Simulation summary

Within LDA, L12 TaCo$_{3}$ is found to have a DOS near E$_{F}$ (about ±0.2 eV) of 0.968 states/eV per atom and an average v$_{F}$ of 2.607 10⁵ m/s.

Within HSE06, monoclinic InAl$_{4}$BAs$_{6}$ (No. 8) is found to have a strong-absorption onset (α = 10 μm⁻¹) of 2.862 eV, a reflectivity at 589 nm of 28.54 %, a refractive index at a wavelength of 589 nm of 3.292, an optical constant k at λ = 589 nm of 0.083, a refractive index at a wavelength of 193 nm of 1.766 and an optical constant k at λ = 193 nm of 3.006.

VRuCoSi3 (Pmm2) was studied in HSE06 (remark: doubtful: it includes the strain energy of another functional's geometry), where its formation enthalpy equals -0.4 eV atom⁻¹.

As measured, AuIn2 (Fm-3m) has a density of 10.3 g/cm³. orthorhombic AuIn$_{2}$ (No. 62) was studied in r2SCAN, where its lattice parameter a equals 7.523 angstrom, its lattice parameter b equals 4.174 angstrom, its lattice parameter c equals 8.615 angstrom, its D$_{calc}$ equals 10.47 g/cm³, its average distance from each atom to its closest neighbor equals 2.823 angstrom and its minimum distance from In to its nearest neighbors equals 2.750 angstrom.

Within HSE06, tetragonal Ag$_{8}$Ni (No. 139) is found to have a calculated energy gap of 0.0 eV.

orthorhombic Tl$_{3}$NbP$_{2}$Cl$_{2}$ (No. 42) was studied in HSE06, where its calculated energy gap equals 1.4 eV.

tetragonal Cu$_{2}$AuInTiSe$_{4}$ (No. 111) was studied in PET-OMat-S (machine-learned potential) (remark: without LO-TO splitting), where its maximum zone-center phonon frequency (no LO-TO splitting) equals 327 1/cm.

Ge6Si5C3 (Cm) (+2% uniaxial strain along [001]) was studied in MS-PBEl, where its DOS near E$_{F}$ (about ±0.4 eV) equals 0.061 states/eV per atom.

Within HSE06, Al2SSeTe (#8) (with the lattice vectors of Ga2SSeTe) is found to have a calculated lowest direct band-gap energy E$_{dir}$ of 2.207 eV, a G$_{H}$ of 19.03 GPa, an E$_{VRH}$ of 46.53 GPa, a ν (Hill average) of 0.223, a longitudinal sound speed in the polycrystalline material of 3.840 km s⁻¹ and a S-wave velocity of the polycrystalline material of 2.294 km s⁻¹.

Within LDA, orthorhombic gallium(II) sulfide (No. 63) (remark: doubtful) is found to have a m$_{e}$* of 0.18 mₑ.

tetragonal Nb$_{2}$FeIr (No. 123) was studied in PBEsol, where its D$_{calc}$ equals 12.15 g/cm³, its average distance from each atom to its closest neighbor equals 2.727 angstrom, its lattice parameter a equals 3.999 angstrom, its lattice parameter c equals 3.709 angstrom and its ⟨d⟩ from the Nb site to its 8 NNs equals 2.727 angstrom.

Within rev-vdW-DF2, Mg2Ge2Se3Te3 (Cm) (-2% biaxial strain in the (001) plane) is found to have a DOS near E$_{F}$ (about ±0.2 eV) of 0.176 states/eV per atom, an E$_{strain}$ of 3.776 meV per atom and a mean in-plane stress (negative in compression) of -1.118 GPa.